tungsten trisulphide (P4/nmm, #129), pressure: 2 GPa
functional: PBE+D3(BJ)
relative change in volume ΔV/V0: -6.509 %

NiLiOS (R3m, #160), pressure: 4 GPa
functional: PBEsol
relative change in volume ΔV/V0: -4.484 %